Simulation summary

A free-standing 0.72 nm thick (0001) film of TaN in P-6m2 (5 atomic layers, both faces Ta-terminated, with 6.7 H atoms/nm² adsorbed in an ordered layer on the top face, in a competing nonmagnetic state) was studied in DFT (r2SCAN) (remark: not checked against measurements; functionals differ widely on its moments; not relaxed again in its lowest spin state; another spin state competes; the magnetic state may be spurious), where its ballistic conductance per unit area along [11$\bar{2}$0] at 300 K equals 0.499 ×10¹⁵ S/m² and its ballistic conductance per unit area along [1$\bar{1}$00] at 300 K equals 0.504 ×10¹⁵ S/m².